Computed values

[optB88-vdW//r²SCAN+rVV10] bare Ru(0001), (cyclopentadienyl)tris(dimethylamido)hafnium adsorbed on a full inhibitor layer of 1,2,4-triazole (bound by triazole → C2H3N3*; 3.8 per nm²), less one molecule per cell,, 1.57 nm² cell (remark: not checked against measurements): molecular adsorption energy (negative if bound) = -1.30 eV
[r²SCAN+rVV10] TiN(100) (clean surface), tricarbonyl(trimethylenemethane)ruthenium adsorbed on a full inhibitor layer of aniline (bound by aniline → C6H6N* + ½ H2; 4.5 per nm²), 1.78 nm² periodic slab model (remark: not checked against measurements; its electronic state is in doubt): molecular adsorption energy (negative if bound) = -0.42 eV
[rev-vdW-DF2//r²SCAN+rVV10] clean Mo(110) surface, tricarbonyl(cycloheptatriene)molybdenum adsorbed on a full inhibitor layer of pyridine (bound by pyridine → C5H4N* + ½ H2; 4.6 per nm²), less one molecule per cell,, 1.54 nm² periodic slab model (remark: not checked against measurements): molecular adsorption energy (negative if bound) = -0.67 eV
[rev-vdW-DF2//r²SCAN+rVV10] amorphous SiO2 with 4.1 OH per nm², ZrCl4 adsorbed on a full inhibitor layer of (dimethylamino)trimethylsilane (bound by SiMe3(NMe2) + H* → SiC3H9* + C2H7N; 2.8 per nm²), 1.45 nm² cell (remark: not checked against measurements; one patch of a glass that a learned potential made; the slab has a lower form): molecular adsorption energy (negative if bound) = -0.43 eV
[rev-vdW-DF2//r²SCAN+rVV10] amorphous Si3N4, surface groups: 4.3 NH2/nm² + 4.3 NH/nm², (cyclopentadienyl)tris(dimethylamido)hafnium adsorbed on a full inhibitor layer of acetic acid (bound by AcOH + NH2* → C2H3O2* + NH3; 4.3 per nm²), 1.16 nm² periodic slab model (remark: not checked against measurements; one patch of a glass that a learned potential made; the slab has a lower form): molecular adsorption energy (negative if bound) = -0.77 eV
[HSE06-D3(BJ)//r²SCAN+rVV10] amorphous Al2O3 surface bearing 7.2 OH groups per nm², bis(ethylbenzene)molybdenum adsorbed on a full inhibitor layer of butylphosphonic acid (bound by BuPO3H2 + OH* → PC4H10O3* + H2O; 5.4 per nm²), 1.11 nm² periodic slab model (remark: not checked against measurements; crowded by its periodic images; one patch of a glass that a learned potential made; the reference layer relaxed to a lower form; the slab has a lower form): molecular adsorption energy (negative if bound) = -0.80 eV
[ωB97M-V//r²SCAN+rVV10] amorphous HfO2 surface bearing 6.7 OH groups per nm², HfI4 adsorbed on a full inhibitor layer of (dimethylamino)trimethylsilane (bound by SiMe3(NMe2) + H* → SiC3H9* + C2H7N; 2.5 per nm²), less one molecule per cell,, 1.19 nm² periodic slab model (remark: not checked against measurements; includes a rearrangement of the surface; it binds more strongly between the inhibitors; one patch of a glass that a learned potential made): molecular adsorption energy (negative if bound) = -1.86 eV
[r²SCAN+rVV10] clean W(110) surface, MoO2Cl2 adsorbed on a full inhibitor layer of butanal (bound by butanal → C4H7O* + ½ H2; 4.0 per nm²), 1.48 nm² periodic slab model (remark: not checked against measurements): molecular adsorption energy (negative if bound) = -1.62 eV
[rev-vdW-DF2//r²SCAN+rVV10] clean Cu(111) surface, MoO2Cl2 adsorbed on a full inhibitor layer of ethanol (bound by EtOH → C2H5O* + ½ H2; 4.7 per nm²), 1.48 nm² periodic slab model (remark: not checked against measurements; the inhibitors move aside, over an unknown barrier): molecular adsorption energy (negative if bound) = -1.38 eV